- P21/c monoclinic phase of ZrO₂ with Sn dopants occupying 25% of cation sites, no applied stress, one SQS realization with cell contents Zr₂₄Sn₈O₆₄: r2SCAN+rVV10 average Z*_Born(Sn) 4.50 e, average Z*_Born(Zr) 5.27 e, average Z*_Born(O) -2.54 e
- Sn-doped tetragonal ZrO₂ (P42/nmc) with 37.5% of the cation sites substituted, no applied stress, one SQS realization with cell contents Zr₂₀Sn₁₂O₆₄: r2SCAN+rVV10 average Z*_Born(Sn) 4.40 e, average Z*_Born(Zr) 5.33 e, average Z*_Born(O) -2.49 e
- P21/c monoclinic phase of Hf₀.₅Zr₀.₅O₂ with Sn dopants occupying 37.5% of cation sites, no applied stress, one SQS realization with cell contents Sn₁₂Hf₁₀Zr₁₀O₆₄: r2SCAN+rVV10 (remark: the monoclinic phase is strongly distorted) average Z*_Born(Sn) 4.42 e, average Z*_Born(Hf) 5.21 e, average Z*_Born(Zr) 5.26 e, average Z*_Born(O) -2.46 e
- polar orthorhombic (Pca21) HfO₂ with Sn on 6.25% of the cation sites, (001) growth plane, -2% biaxial strain, disorder represented by a single quasi-random Hf₃₀Sn₂O₆₄ supercell: r2SCAN+rVV10 average Z*_Born(Sn) 4.57 e, average Z*_Born(Hf) 5.20 e, average Z*_Born(O) -2.58 e